Simulation summary

α-quartz SiO$_2$(10$\bar{1}$0) with 7.6 × 10¹⁴ vicinal silanols cm⁻², etch step (*O)2Si(OH)2 + H2O(g) → (*O)Si(OH)3 + *OH (H2O breaking the Si-O back bond, with a neighbouring group of the surface as the proton's relay; once the site has reacted with 1 H2O), 1.31 nm² slab model; r²SCAN+rVV10; slab HOMO energy vs. vacuum before the reaction step: -8.52 eV; slab LUMO energy vs. vacuum before the reaction step: -2.19 eV; change in surface-normal dipole per cell at the TS vs. the pre-reaction surface (outward positive): 0.23 e Å